{"compound": "MoRuN₂", "space_group": "P3̄m1", "method": "PET-OMat-S (machine-learned potential)", "lowest optical phonon at the zone centre (negative if imaginary) [cm⁻¹]": -227.2}
{"compound": "ordered Sc₀.₅Al₀.₅N", "space_group": "P4/mmm", "method": "GW (G0W0@PBE)", "calculated smallest direct gap [eV]": 1.712}
{"compound": "SiO2", "space_group": "P6222", "system": "-0.5% biaxial strain in the (0001) plane", "method": "PET-OMat-S (machine-learned potential)", "energy relative to the unstrained cell [meV/atom]": 0.319, "mean in-plane stress, positive in tension [GPa]": -0.725}
{"compound": "AlSc₂BN₄", "space_group": "Cm", "method": "DFT-PBEsol", "mean distance from the Sc site to its 4 nearest neighbours [Å]": 2.099}